[HSE06] single N-for-O substitution in amorphous-phase In2O3, O site with original O–In bond lengths of 2.15, 2.17, 2.20 and 2.33 Å, EF at the CBM, referenced to ½N2 and ½O2 (remark: a learned potential made the glass; not checked against measurements, and a related check on crystals missed; a single hole may be bound too weakly; one site in one model): formation energy (charge 0) = 4.60 eV
[rev-vdW-DF2] reaction NiO(EtCp)* → NiO* + (EtCp)* on Ni(111) (remark: this method puts whole depositions too far uphill): reaction energy (each species adsorbed separately) = 0.23 eV
[HSE06 on r2SCAN geometries] a-InGaZnO4 (cooling rate 270 K/ps), O atom (bonded to 3 In and 1 Zn at 2.07 to 2.24 Å), defect-free quenched configuration #6 (remark: such values missed their lab check; a learned potential made the glass): quadrupole coupling C_Q of ¹⁷O = -3.36 MHz
[PBEsol on r2SCAN geometries] clean monoclinic HfO2(-111) surface, one impact of a neutral 5 eV F atom, incident along the normal, aimed at a point 0.1 Å from the highest Hf atom, on a line that passes 1.69 Å from O at the top and 0.10 Å from Hf 0.9 Å below the top, slab at 0 K, at the moment of the greatest force on the projectile (remark: not checked against measurements; one trajectory, not a mean): potential energy (relative to the slab at rest and the projectile far away) = 3.62 eV
[PBEsol + transition-state theory with r2SCAN vibrations] vacant Al site on the (110) surface of tetragonal D0_22 Al3Nb with Al termination, bulk-terminated, minimum-surface-energy termination (remark: the same calculation in r2SCAN missed its lab check on pure metals' adatoms): log10 of the defect's own diffusion coefficient in cm²/s at 300 °C (across [-110]) = -11.7, log10 of the surface mass-transport diffusivity δD in cm³/s at 100 °C (across [-110], stoichiometric crystal) = -42.4, log10 of the surface mass-transport diffusivity δD in cm³/s at 300 °C (across [-110], stoichiometric crystal) = -30.7, log10 of the surface mass-transport diffusivity δD in cm³/s at 400 °C (across [-110], stoichiometric crystal) = -27.5
[LAK on r2SCAN geometries] amorphous In-Ga-Zn-O (In:Ga:Zn = 5:1:6), O atom (bonded to 3 In and 2 Zn; to 3 In and 1 Zn without the defect; 2.42 Å from the defect) at an O vacancy holding one H (charge -1; as H on metal; the missing O was bonded to 1 In and 3 Zn; nearest metals Zn at 1.6 Å, Zn at 1.8 Å, In at 2.0 Å, Zn at 2.2 Å and Zn at 3.1 Å) (remark: such values missed their lab check; a learned potential made the glass; it may ionize in a larger cell; metals trap two of the electrons, and in HSE06 such forms are almost never as stable as charge +1): quadrupole coupling C_Q of ¹⁷O = -1.57 MHz
[PBEsol] otherwise H-covered Si(001)-2×1, band of the rock of NH2 bonded to Ge (one mode per cell) at the reacting site after the step NH3(g) → NH2* + H* (at the two atoms of one dimer (bare Ge and bare Ge)), 2.4 nm² cell (remark: not checked against measurements; the product may have lower forms; rough, from few k-points): infrared intensity (per cell, summed over both in-plane directions) = 190 km/mol
[rev-vdW-DF2] single iridium solute atom on a substitutional site 2.2 Å below the (110) surface of tungsten (remark: this method missed its lab check on pure metals): substitution energy (Ir taken from solid Ir, W returned to solid W) = 0.71 eV, segregation energy (from the like site 4.4 Å deep, negative if this site is favored) = 0.01 eV
[r2SCAN-D4//ωB97X-D3(BJ)] gas-phase negative ion formation via e⁻ + Ta(O)H → TaH + O⁻ (remark: not checked against measurements; includes a large, rough spin-orbit shift; a ground state's spin is unsure): thermochemical threshold energy at 0 K = 6.80 eV
[ωB97M-V/SMD//B3LYP-D4] first transition state in the aqueous cleavage of the Si-N bond of Si(NHSiH3)2(NH2)-NHSiH3 (a cluster model of silicon nitride) by HF with H3O⁺, 3 further explicit waters, etchant at 1 mol/L, its parts already together, associative path; at this point: Si-F forms and 3 H transfers: Si-N Wiberg bond order (bond to the leaving group) = 0.80, intrinsic atomic orbital charge on the central Si = 1.75 e, intrinsic atomic orbital charge on the leaving N = -1.18 e, Si-F Wiberg bond order (forming bond) = 0.10
[PBEsol ΔSCF on r2SCAN+rVV10 geometries] Ru(0001)-(2×2) with 0.25 ML of O in hcp sites, Cl atom (bonded to Mo, and to 2 Ru of the surface) of intact adsorbed MoCl5, surface concentration Γ = 0.99 nm⁻² (remark: not checked against measurements; at best metastable, as a reacted form is lower): core-level Cl 2p3/2 binding-energy shift (relative to Cl bonded to H in gaseous HCl, after adding the adsorbate-free surface's work function) = -3.21 eV
[r2SCAN+rVV10] clean Mo(110), surface Mo atom (bonded to 10 Mo, and to 3 C of the adsorbate; level with the adsorbate-free surface's top heavy atom) beside intact adsorbed PhSH, surface concentration Γ = 0.89 nm⁻² (remark: at best metastable, as a reacted form is lower): shortest bond length Mo-Mo = 2.66 Å, longest bond length Mo-Mo = 3.12 Å, shortest bond length Mo-C (to the adsorbate) = 2.19 Å, longest bond length Mo-C (to the adsorbate) = 2.46 Å